compound  symmetry  functional  result
Tl3Mn2ScSe6  C2/m  r²SCAN  μ_0M 0.32 T; spin polarization at E_F 88 %
Cs2Ag2SnS4  P42/mcm  r2SCAN+rVV10  mean Bader charge on cesium atoms 0.82 e; mean Bader charge on silver atoms 0.34 e; mean Bader charge on tin atoms 1.57 e; mean Bader charge on sulfur atoms -0.97 e
rhombohedral SrPdGe₂  R3̄m  r²SCAN  colour parameter L* 73; a* value 1; b* value 4; C* value in CIELAB color space 4
orthorhombic LaSbTe  Pnma  r2SCAN+rVV10  λ_dip (reflectance) 570 nm; R at the reflectance dip 32 %
monoclinic KCuHgS₂  P2/c  r2SCAN+rVV10  electron effective mass m_n* (density of states) 0.55 mₑ; N_c at 300 K 1e+19 per cm³; energy of the next conduction band above the lowest one 0.13 eV; effective mass of a hole (m*_h) 1.1 mₑ; hole density-of-states effective mass 1.1 mₑ; valence-band effective DOS at 300 K 3.1e+19 per cm³
LaCuCl4  I41/amd  r2SCAN+rVV10  absolute value of the nuclear quadrupole coupling constant of copper 6.23 MHz; highest ν_NQR(Cu) 3.12 MHz; electric field gradient V_zz at Cl -5.84 ×10²¹ V/m²; EFG asymmetry parameter η at the Cl site 0.89; absolute value of the nuclear quadrupole coupling constant of chlorine 11.5 MHz; highest ν_NQR(Cl) 6.49 MHz
hexagonal Mn₂Si  P6̄2m  r²SCAN  N(E_F) 0.35 per eV per atom
rhombohedral CsSn₂(AsO₄)₃  R3̄c  r²SCAN  shear modulus μ 44.1 GPa; Young's modulus of elasticity 115 GPa; ν 0.31; density 4.69 g/cm3; hydrostatic bulk modulus 96.3 GPa; A^U 0.68
monoclinic Bi₂Sb₃  Cm  r2SCAN+rVV10  number of electrons in occupied 5p states per Sb atom 3.3; occupied Sb 5p band center relative to the Fermi level -2.94 eV
orthorhombic La₂Ir₃Pd₂B₄  Fmmm  r²SCAN  λ_dip (reflectance) 460 nm; R at the reflectance dip 37 %
monoclinic RbV₅S₈  Cm  r²SCAN  μ_0M 0.090 T
orthorhombic ScSeAt  Pmmn  r2SCAN shifted to the HSE06 gap with spin–orbit coupling  long-wavelength refractive index 2.67; optical permittivity ε_opt 7.12; index of refraction at 589 nm 3.32; double refraction at long wavelengths 0.232; birefringence Δn at 589 nm 0.606; threshold energy for direct absorption of 1 per micrometer 1.80 eV